Within DFT (r2SCAN), a (11-20) slab of TaWN2 (space group P3m1) (film thickness 6.0 Å) is found to have an electron work function of 3.9 eV.
RuNi8 (space group I4/mmm) was studied in PET-OMat-S (machine-learned potential) (remark: without LO-TO splitting), where its top zone-centre optical mode equals 266 cm^-1.